First-principles data

When gaseous Rh(CO)2(NO) (name: dicarbonyl(nitrosyl)rhodium) is calculated with ωB97M-V without VV10//ωB97X-D3(BJ) (remark: not checked against measurements), the average static electronic dipole polarizability is 12.8 Å³.
We ran optB88-vdW//r2SCAN+rVV10 on the reaction Hf(NMe2)4 → C8H23HfN4* + H* (by C-H scission; Hf(NMe2)4 = tetrakis(dimethylamido)hafnium) at a full inhibitor layer of benzotriazole (bound by benzotriazole → C6H5N3*; 1.9 per nm²), less one molecule per cell, on bare Ru(0001) surface (surface cell area 1.57 nm²) (remark: not checked against measurements) and found that its transition-state energy relative to the separated reactants is -1.62 eV, its reaction barrier from the adsorbed state is 0.46 eV, its change in transition-state energy on inhibition, inhibited minus uninhibited, most favourable site on each surface is 1.10 eV and its adsorbed-product state energy with respect to the isolated reactants is -2.33 eV.
We ran r2SCAN+rVV10//rev-vdW-DF2 on the surface reaction TiI2* + H* → TiI* + HI* on the Al-terminated Al3Ti(110) surface (remark: the same calculation in rev-vdW-DF2 missed its lab check; only an estimate, as no saddle converged) and found that its E_a relative to separately adsorbed reactants is 2.08 eV.
When Lu-doped wurtzite AlN with Lu on 16.7% of cation sites ((0001) film, biaxial strain ε = -1%, one Al40Lu8N48 quasirandom cell, no domain walls) is calculated with r2SCAN meta-GGA (remark: the same calculation in r2SCAN+rVV10 missed its lab check), the effective d33 of a film clamped by its substrate, along the film normal is 4.95 pm/V.
When Zn_Co in CoSi2 (#225) is calculated with r2SCAN + defect scattering theory (remark: not checked against measurements), the specific residual resistivity (dilute limit) is 2.72 μΩ cm per at.%.
When the removal of one surface atom as H2O(g) on rearranged form of amorphous SiO2 with free OH, after adsorbing 0.7 HF per nm² (1.45 nm² cell) is calculated with r2SCAN+rVV10 (remark: not checked against measurements; a rebuilt layer, which a real surface needn't reach; an upper bound; one patch of a glass that a learned potential made), the removal energy at the easiest site found, with any ligands taken from the surface is 2.01 eV.
When amorphous In_1Ga_1Sn_1O_x is calculated with r2SCAN meta-GGA (remark: a learned potential made the glass; not checked against measurements), the 4-fold coordinated Ga fraction is 59 %, the 5-fold coordinated Ga fraction is 38 % and the 6-fold coordinated Ga fraction is 4 %.
We ran DFT (PBEsol) on Nb_In in cubic InP (#216) (neutral defect with 2 unpaired electrons) (remark: from a small supercell, whose images affect the defect strongly) and found that its radial distance R of the 4 nearest P atoms from Nb is 2.44 Å and its Nb–P stretching force constant for the 4 nearest P neighbors is 7.9 eV/Å².